Computed values

When the reaction Mo(CH2CHCH2)Cp(CO)* → MoCp(CO)* + CH2CHCH2* on Mo(110) is calculated with harmonic transition-state theory on optB88-vdW//rev-vdW-DF2 (remark: the same calculation in rev-vdW-DF2 missed its lab check on barriers; close to its periodic image, so may depend on the cell's size), the log10 of the backward rate constant in site⁻¹ s⁻¹ at 300 °C and unit coverages is 7.2.